scalar-relativistic r2SCAN run on an isolated pair of neutral Ne and K atoms, lowest electronic state found, spin-unrestricted finished: S² expectation value at an internuclear distance of 0.4 Å = 3.75, S² expectation value at an internuclear distance of 0.45 Å = 3.76, S² expectation value at an internuclear distance of 0.5 Å = 0.97, S² expectation value at an internuclear distance of 0.6 Å = 0.76, S² expectation value at an internuclear distance of 0.7 Å = 0.75, S² expectation value at an internuclear distance of 0.8 Å = 0.75
PBEsol on rescaled r2SCAN geometries run on RuSi in Pm-3m, neutral V_Si, with pure silicon as the reservoir for the removed atom (remark: not checked against measurements) finished: E_form = 0.89 eV
r²SCAN run on a-In-Zn-O (In:Zn = 1:5) containing an H_i defect, H attached to both In (1.81 Å) and Zn (1.81 Å), 2.54 Å from the closest O, charge state q = -1 (remark: a learned potential made the glass; this method's wavenumbers just missed their lab check) finished: harmonic ν_max of H = 1686 cm⁻¹, Bader charge of the hydrogen atom = -0.44 e
scalar-relativistic CCSD(T) run on pair of neutral Ta and Bi atoms in vacuum, lowest electronic state found, head-on collision, vs. center-of-mass energy (remark: not checked against measurements; lacks spin-orbit coupling, which matters here) finished: r_min at 1 eV = 2.082 Å, r_min at 3 eV = 2.002 Å, r_min at 10 eV = 1.830 Å, r_min at 30 eV = 1.595 Å, r_min at 100 eV = 1.301 Å
r²SCAN run on InN in P6_3mc, mixed threading dislocation, Burgers vector 1/3⟨11-23⟩, line along [0001], glide plane (1-100), core structure: 5/7 ring, dipole array with cores 21 Å apart (remark: not checked against measurements; the cell has little or no gap, so it may not be converged) finished: dislocation core energy with the core cutoff radius set to b = 1.702 eV/Å, dislocation energy per unit length, including core and elastic contributions = 2.679 eV/Å
DD-PBE0 on HSE06 geometries run on 4H-SiC in P63mc, P on C's site next to a vacancy of C, 4H polytype, charge +2, spin 1/2, on the quasi-cubic site of C and the quasi-cubic site of C, about C1 symmetry, nucleus: P with 4 Si at 2.16 to 2.21 Å, part of the defect, 3.56 Å from the atom with the most spin (remark: the isotropic part lacks core polarization) finished: isotropic ³¹P hyperfine coupling constant = -0.33 MHz, ³¹P dipolar HFC A_dip (A∥ = A_iso + 2A_dip) = 4.33 MHz
HSE06-D3//r2SCAN+rVV10 run on SiH3Cl on bare alpha-Al2O3(0001), molecular adsorption, coverage 0.73 nm⁻² (remark: not checked against measurements; partly dissociated, with a bond stretched by over 18%; at best metastable, as a reacted form is lower in r2SCAN+rVV10; a bond of the surface opens) finished: E_ads (negative for stable adsorption) = -1.75 eV
LDA on r2SCAN geometries run on HfC in Fm-3m, γ-line for a rigid shift of 1/6[-1-12] on the (111) plane (remark: not checked against measurements) finished: GSFE at full slip (normal relaxation only) = 3011 mJ/m²